P63/mmc Sc2O2S(0001) on Imma Zn2SnO4(101) [spinel (111)] by r2SCAN+rVV10 => work of separation 1.29 J/m², shortest distance across 1.84 Å, interface dipole 1.20 eV
TiSi/Si(111) interface, with interfacial Al by DFT (r2SCAN) => interface energy 1.28 J/m²
Ni_Ti at the TiSi(101)/Si(001) interface, 0.84×10¹⁴/cm² by DFT (r2SCAN) (remark: another sort of site lies lower; an idealized interface; this method failed its lab check) => segregation energy (from the interior of TiSi) -0.53 eV, shift of the electron barrier (doped less clean) 0.01 eV
Au(100)–MoSi$_2$N$_4$ monolayer interface by r2SCAN+rVV10 => unrelaxed work of separation 0.486 J/m², spacing 3.108 Å, work function of the contact 5.141 eV, change of vacuum level on adding the sheet -0.766 eV
cubic BN(110) on top of Ti(0001) by r2SCAN+rVV10 (remark: this method missed its lab check) => electronic permittivity of the film along the normal 4.48
Co-terminated CoSi(111) covered by TiN(001) by r2SCAN+rVV10 => work of separation 2.29 J/m², work of adhesion (at most twice the metal's surface energy) 2.29 J/m², contact angle 74 degrees, spacing 1.72 Å
Fm-3m GdSb(100) on F-43m AlSb(100) by r2SCAN+rVV10 with HSE06 band edges (remark: this method failed a lab check: a barrier's change between two metals on one substrate; 4f levels left out) => electron barrier 1.50 eV, hole barrier 0.06 eV
TeO$_2$(101) covered by V(110) by r2SCAN+rVV10 (remark: the interface didn't stay intact) => spacing 0.95 Å
P-3m1 La2O2S(0001) on I4/mmm Ca4As2O(101) by r2SCAN+rVV10 with HSE06 band edges => valence offset (film less substrate) -2.10 eV, conduction offset (film less substrate) 0.12 eV
Au$_5$Sn/O-terminated diamond(100) interface by DFT (r2SCAN) => interface energy -1.76 J/m²
InSe(0001) (P6$_3$/mmc) on top of tetragonal ZrO$_2$(101) by r2SCAN+rVV10 => work of separation 0.29 J/m², shortest distance across 3.15 Å, interface dipole 0.00 eV
Rh$_2$Ge/InAlP$_2$(001) interface by r2SCAN with HSE06 band edges (remark: this method failed a lab check: a barrier's change between two contacts on one III–V crystal; this method failed a lab check: a barrier's change between two nitrides or other such compounds on Si or Ge) => electron barrier 1.24 eV, hole barrier 0.99 eV